Computed values

crystal & symmetry & case & theory & remark & result \\
\hline
trigonal K2CuIrH6 (11-20) & #164 & t_film = 5.6 Å & LDA & - & ionization potential 3.50 eV \\
tetragonal ZrNi5As & #123 & Sn on the As site, sublattice concentration 1/4 & r2SCAN & - & substitution energy 1.24 eV \\
rhombohedral Ni (nickel) & #166 & - & r2SCAN & - & unit-cell parameter a 2.456 Å; cell parameter along the c axis 18.18 Å \\
Li2ZrF6 & P-31m & (10-11) surface, 12.6 Å film & r2SCAN+SOC & doubtful: it includes the strain energy of another functional's geometry & γ_surf 0.46 J/m^2 \\
V2IrTe6 & C2/m & (110) surface, 7.7 Å film & r2SCAN & - & γ_surf 0.77 J/m^2 \\
NiV2F12 & P-1 & sheet, 1 layer & HISS & doubtful & hole effective mass (harmonic mean over directions) 6.479 m₀ \\
tetragonal Ti2W2N3 & #139 & C on the N site (next to 4 Ti and 2 W), sublattice concentration 1/15 & PBEsol & - & average DOS within approximately ±0.4 eV of the Fermi level 0.363 states/eV per atom \\
hexagonal TaV3Te8 & #187 & neutral Te vacancy (site 2 of 4), 36-atom simulation cell, with respect to the elemental phases & LDA & doubtful: it includes the strain energy of another functional's geometry & formation enthalpy 1.83 eV \\
monoclinic HfZrCoSi2 (010) & #12 & t_film = 5.8 Å & HSE06 & - & computed band gap Eg 0.00 eV \\
tetragonal CaRh2GeP & #107 & - & LDA & - & average DOS within approximately ±0.4 eV of the Fermi level 0.511 states/eV per atom \\
cubic HfCu2In (110) & #225 & t_film = 4.5 Å & PBEsol & - & average DOS within approximately ±0.2 eV of the Fermi level 0.704 states/eV per atom \\
hexagonal V4C2PS & #187 & - & PET-OMAD-S (machine-learned potential) & - & cell volume per atom 10.8 Å³ per atom \\
monoclinic SrV3O8 (110) & #12 & t_film = 4.7 Å & HSE06 & - & ionization potential 7.74 eV \\
L12 Pt3Al & - & Ti on the Pt site, x_Ti = 8.33% & MS-PBEl & - & average DOS within approximately ±0.4 eV of the Fermi level 0.363 states/eV per atom \\
Ta4PtNi & - & (101)-oriented slab, thickness ≈ 8 Å & HSE06 & - & WF 4.42 eV \\
orthorhombic Sr2Au & #58 & neutral Au vacancy, supercell size: 24 atoms & HSE06 & - & average DOS within approximately ±0.4 eV of the Fermi level 0.605 states/eV per atom \\
monoclinic Sr2SnO2S2 & #12 & - & TASK & - & computed band gap Eg 3.65 eV \\
tetragonal In2GeSTe2 & #107 & - & HISS & - & computed band gap Eg 0.00 eV \\
trigonal MgCd2S2Te & #156 & - & PBEsol & - & softest optical mode frequency at q = 0 (negative if unstable) 30.64 cm-1 \\
monoclinic LuVO4 (lutetium orthovanadate) & #15 & Ir on the vanadium site, sublattice concentration 1/4 & OFR2 & doubtful: it includes the strain energy of another functional's geometry & substitution energy 7.97 eV \\
rock-salt AgF & Fm-3m & (001) surface, 4.9 Å film & rev-vdW-DF2 & doubtful: it includes the strain energy of another functional's geometry & γ_surf 0.37 J/m^2 \\
trigonal LiRaFeF6 (11-20) & #149 & t_film = 5.3 Å & HISS & - & magnetic moment 0.56 μ_B/atom \\
trigonal Ge2Si & #164 & neutral Li interstitial, supercell size: 24 atoms & HSE06 & - & computed max. energy gap near EF 0.938 eV; computed occupied-unoccupied gap 0.000 eV \\
tetragonal Sr2RhAuN & #123 & - & HSE06 & - & B0 72 GPa \\
orthorhombic MnPt3Cu (001) & #63 & t_film = 7.7 Å & HSE06 & not the ground state & WF 4.86 eV \\
hexagonal SrPd6Si4 & #187 & neutral Pd vacancy (11-fold site), supercell size: 33 atoms & r2SCAN & - & average DOS within approximately ±0.4 eV of the Fermi level 0.363 states/eV per atom \\
cubic TiPdZnAl (110) & #216 & t_film = 8.7 Å & r2SCAN+SOC & - & average DOS within approximately ±0.2 eV of the Fermi level 0.413 states/eV per atom \\
cubic W3Au & #223 & - & optB86b-vdW & - & computed band gap Eg 0.00 eV \\
cubic CrMnRuSb & #216 & neutral Mn vacancy, 32-atom simulation cell, with respect to the elemental phases & MACE-MPA-0 (machine-learned potential) & - & formation enthalpy 1.25 eV \\
CaMg2S3 & P-3m1 & neutral Mg interstitial, 24-atom cell & r2SCAN+D3(BJ) & doubtful: the moment doesn't fit the electron count, so bands are partly filled on this k-mesh & total magnetic moment per cell 1.777 μ_B; largest single-site spin moment (m_max) 0.132 μ_B \\
CNAS (Ca3Al3Si2NbO14) & - & - & HSE06 & - & computed max. energy gap near EF 5.692 eV; computed occupied-unoccupied gap 5.692 eV \\
CaCuBi & F-43m & (110) surface, 11.6 Å film & r2SCAN & - & computed band gap Eg 0.00 eV \\